Computed values

When monoclinic MgP<sub>4</sub> (space group P2<sub>1</sub>/c) is calculated with GLLB-SC, the calculated minimum direct band gap is 1.335 eV.